| Formula | System | Method | Remark | Result |
|---|---|---|---|---|
| tetragonal GeO2 | Cr_{Ge} defect, charge -1, spin 3/2, about D2h symmetry, nucleus: O with 2 Ge at 1.84 to 1.86 Å and 1 Cr at 1.94 Å, 1.94 Å from the atom with the most spin, mean of 4 alike | HSE06 hybrid DFT | - | smallest-magnitude principal value of the ¹⁷O hyperfine tensor 0.47 MHz; ¹⁷O A-tensor eigenvalue of intermediate magnitude 3.95 MHz; largest-magnitude principal value of the ¹⁷O hyperfine tensor 5.56 MHz; core correction A_1c to the ¹⁷O Fermi-contact hyperfine coupling 0.18 MHz |
| Sb_6 cluster supported on bare rutile TiO2(110) | lowest form found, unreacted with the surface | HSE06+D3(BJ)//r2SCAN+rVV10 | the same calculation in r2SCAN+rVV10 missed its lab check; the program warned about an electronic state; depends on the slab's thickness | per-atom dissociation energy of the supported cluster into isolated adatoms 1.88 eV |